{"compound": "MnPd3Pt2", "space_group": "C2", "method": "DFT-HSE06", "remark": "not the ground state", "magnetization M [μB per atom]": 1.0}
{"compound": "Rb3NaBe2F8", "space_group": "P-3m1", "system": "neutral Rb vacancy (12-fold site), 28-atom cell, from the pure elements", "method": "DFT-r2SCAN", "formation enthalpy [eV]": 7.4}
{"compound": "WV2HfN2", "space_group": "P4mm, no. 99", "system": "P_N (next to 4 Hf, 1 V and 1 W), P doping level: 12.5%", "method": "DFT-r2SCAN", "unit-cell parameter a [Å]": 3.147, "lattice constant c [Å]": 7.425, "average distance from the impurity site to the 6 nearest atoms [Å]": 2.348, "change in cell volume per atom [%]": 4.753}
{"compound": "La2AsTe", "space_group": "R3m, no. 160", "system": "P_Te, 1 out of 13", "method": "PET-MAD-S 1.6 (machine-learned potential)", "energy of substitution [eV]": 0.8}
{"compound": "VWO4(100)", "space_group": "Pmn2_1, no. 31", "system": "t_film = 4.2 Å", "method": "PET-OMat-S (machine-learned potential)", "surface energy σ [J m-2]": 1.7}
{"compound": "lithium cadmium borate", "space_group": "P-6, no. 174", "system": "neutral Li_Cd, 36-atom supercell", "method": "DFT-r2SCAN", "calculated largest gap near EF [eV]": 2.841, "calculated energy separation between the highest filled and lowest empty states [eV]": 0.000}
{"compound": "TaNa3Te4", "space_group": "R3m, no. 160", "method": "PET-MAD-S 1.6 (machine-learned potential)", "mean atomic volume [Å^3/atom]": 32}
{"compound": "Ta2W", "space_group": "P-3m1", "system": "(10-11) surface, 9.2 Å film", "method": "HISS", "remark": "doubtful: it includes the strain energy of another functional's geometry", "surface energy σ [J m-2]": 3.8}
{"compound": "InPd2Zr3", "space_group": "P4/mmm, no. 123", "method": "r2SCAN+rVV10", "ΔHf [eV/atom]": -0.5}
{"compound": "WMnAl2O8", "space_group": "Cmmm, no. 65", "system": "neutral Al_W, 48-atom supercell", "method": "rMS-RPBEl", "total spin magnetic moment of the cell [Bohr magnetons]": 9.072, "largest local magnetic moment (spin contribution) [Bohr magnetons]": 2.667}
{"compound": "Cu2Sc2Sr3O5Se2", "space_group": "I4/mmm, no. 139", "system": "neutral V_Sc, 28-atom supercell", "method": "DFT-r2SCAN", "remark": "doubtful: the moment doesn't fit the electron count, so bands are partly filled on this k-mesh", "total spin magnetic moment of the cell [Bohr magnetons]": 0.865, "largest local magnetic moment (spin contribution) [Bohr magnetons]": 0.385}
{"compound": "vanadyl molybdate", "space_group": "P4/n, no. 85", "system": "K_Mo, 1 out of 4", "method": "r2SCAN-L", "DOS within ~0.4 eV of EF [states/eV per atom]": 0.370, "spin polarisation near the Fermi level [%]": -35.55, "total spin magnetic moment of the cell [Bohr magnetons]": 1, "largest local magnetic moment (spin contribution) [Bohr magnetons]": 0.112}
{"compound": "Co5NbSc4", "space_group": "P4/mmm, no. 123", "method": "DFT-PBEsol", "C13 [GPa]": 86.41, "C33 [GPa]": 215.6, "C44 [GPa]": 55.42, "largest local magnetic moment (spin contribution) [Bohr magnetons]": 0.550, "νH": 0.310, "polycrystalline longitudinal sound velocity [km s⁻¹]": 5.679}
{"compound": "La6NO5(010)", "space_group": "C2/m, no. 12", "system": "t_film = 16.3 Å", "method": "DFT-r2SCAN", "surface energy σ [J m-2]": 1.3}
{"compound": "Pb3Li8(110)", "space_group": "C2/m, no. 12", "system": "t_film = 12.1 Å", "method": "optB86b-vdW", "E_vac − EF [eV]": 3.5}
{"compound": "Zn2Rh4Sr3(001)", "space_group": "C2/m, no. 12", "system": "t_film = 8.3 Å", "method": "DFT-r2SCAN", "surface energy σ [J m-2]": 1.0}
{"compound": "ZnAgPd2", "space_group": "P4/mmm, no. 123", "method": "DFT (LDA)", "remark": "doubtful: it includes the strain energy of another functional's geometry", "ΔHf [eV/atom]": -0.3}
{"compound": "tetragonal strontium titanate", "space_group": "I4/mcm, no. 140", "system": "Ir_Ti, 1 out of 8", "method": "DFT-r2SCAN", "remark": "doubtful", "energy of substitution [eV]": 8.0}
{"compound": "NaICl2", "space_group": "P63/mmc", "system": "(10-10) surface, 7.6 Å film", "method": "DFT-PBEsol", "CBM depth below vacuum [eV]": 4.6}
{"compound": "Ag2Au10La", "space_group": "P-1, no. 2", "system": "Li_Ag, 1 out of 4", "method": "HISS", "DOS within ~0.4 eV of EF [states/eV per atom]": 0.238}
{"compound": "ZnPtBa(11-20)", "space_group": "P6_3/mmc, no. 194", "system": "t_film = 4.4 Å", "method": "optB88-vdW", "remark": "doubtful: it includes the strain energy of another functional's geometry", "surface energy σ [J m-2]": 1.0}
{"compound": "Ga6Au3Sr2", "space_group": "P31m, no. 157", "system": "neutral V_Ga (3-fold site), 33-atom supercell", "method": "DFT-r2SCAN", "DOS within ~0.4 eV of EF [states/eV per atom]": 0.379}
{"compound": "FeRaTeO6", "space_group": "P312, no. 149", "system": "neutral Fe_i, 27-atom supercell", "method": "DFT-PBEsol", "total spin magnetic moment of the cell [Bohr magnetons]": 8.015, "largest local magnetic moment (spin contribution) [Bohr magnetons]": 3.137}
{"compound": "NbSc2B6", "space_group": "P6/mmm, no. 191", "method": "DFT-HSE06", "DOS within ~0.4 eV of EF [states/eV per atom]": 0.147}